| compound | case | theory | remark | result |
|---|---|---|---|---|
| zinc-blende gallium phosphide | As_P, charge-neutral | HSE | - | distance from As to Ga (the 4 nearest Ga) 2.42 Å; stretching force constant between As and Ga (the 4 nearest Ga) 7.0 eV/Å² |
| wurtzite gallium nitride | As_N, q = +1, spin S = 1/2 | r²SCAN | rough, as its electronic state depends on the k-points | distance from As to Ga (the nearest Ga) 2.27 Å; distance from As to Ga (the 2nd nearest Ga) 2.28 Å; distance from As to Ga (the 3rd nearest Ga) 2.28 Å; distance from As to Ga (the 4th nearest Ga) 2.32 Å |